hydroxylated α-Al2O3(0001) (15.3 bridging OH/nm²), O atom (in CH3O3S; bonded to S; accepting 2 H bonds from O; one of 2 alike) of the adsorbed product of the step OH* + MeSO3H → O3SMe* + H2O, surface coverage 0.73 nm⁻² | HSE06 ΔSCF on r2SCAN+rVV10 geometries (remark: not checked against measurements; the product may have lower forms) | O 1s CLS w.r.t. the S-bound O site of gas-phase MsOH -2.18 eV
amorphous In-Ga-Zn oxide (In:Ga:Zn = 1:1:2), O atom (of a hydroxyl; neighbours Ga at 1.95 Å (which has 4 O), Zn at 2.01 Å (4 O), In at 2.35 Å (5 O); H at 0.981 Å; 0.98 Å from the defect) at interstitial H (charge +1; as a hydroxyl; nearest metals Ga at 2.5 Å, Zn at 2.6 Å, Zn at 2.6 Å, Ga at 2.7 Å and In at 2.7 Å) | LAK ΔSCF on r2SCAN geometries (remark: a learned potential made the glass; without the cell's charged background, about 0.2 eV higher per unit of positive charge) | XPS chemical shift ΔE_b of the O 1s level relative to its mean in the defect-free film 1.95 eV